a free-standing (001) film of 6 cation layers cut from monoclinic (P21/c) Hf0.5Zr0.5O2, Hf and Zr in alternate planes, with 2 × (O added as a peroxide) on each face per 27 Å² cell by r2SCAN on r2SCAN+rVV10 geometries (remark: not checked against measurements) => surface energy (mean of both faces, relative to the crystal and free O2 at 0 K) 2.06 J/m2, energy relative to the bulk monoclinic (P21/c) phase and free O2 at 0 K 571.6 meV per cation, energy of the crystal that it was cut from relative to the bulk monoclinic (P21/c) phase 0.3 meV per cation, energy change from the bare film (per O added as a peroxide, taking up O2, negative if favorable) 0.328 eV, magnitude of the difference between its faces' vacuum levels 0.03 eV
isolated slab with 5 metal-atom layers built from bulk ferroelectric Pca21 HfO₂ in the (111) orientation, polar axis c, 1×2 cell, with 1 × (O²⁻ added on the positive face and O²⁻ taken off on the negative face) per 90 Å² cell by LDA on r2SCAN+rVV10 geometries (remark: not checked against measurements) => surface energy (mean of both faces) 1.60 J/m2, energy relative to the bulk monoclinic (P21/c) phase 497.8 meV per cation, energy of the crystal that it was cut from relative to the bulk monoclinic (P21/c) phase 48.6 meV per cation, energy change from the bare film (per pair of charges put on the faces, negative if favorable) -0.743 eV, vacuum level at the polarization's positive face minus that at its negative face 0.21 eV
m-ZrO₂ (111) slab in vacuum (P21/c, 8 cation layers), with 4 H2O taken up on each face per 49 Å² cell by LDA on r2SCAN+rVV10 geometries (remark: the same calculation in r2SCAN+rVV10 missed its lab check) => surface energy (mean of both faces, relative to the crystal and free H2O at 0 K) -0.51 J/m2, energy change from the bare film (per H2O taken up, negative if favorable) -1.566 eV